With HISS, we obtain for an oxygen vacancy (VO) in ceria (CeO$_2$) (net spin 1 μB at charge +1 and 2 μB at charge 0) (remark: such values missed their lab check) a vertical photoluminescence energy for electron capture at charge +1 of 0.24 eV, a vertical excitation energy from the defect level to the CBM, initial charge state 0 of 2.20 eV, a vertical luminescence energy for valence-band hole capture, initial defect charge 0 of 2.07 eV and a vertical excitation energy from the VBM to the defect level, initial charge state +1 of 4.03 eV.
Calculations on the gas-phase abstraction Ru(dmbd)(CO)3 + O → Ru(CH3C(CH2)C(CH2)CH2)(CO)3 + OH (dmbd: 2,3-dimethylbutadiene) with ωB97X-D3(BJ) yield a Δ‡S at 298 K and 1 bar (triplet path, vs. separated reactants) of -120.6 J/(mol K) and a ΔZPVE from separated reactants to the transition state on the triplet PES of -14.7 kJ/mol.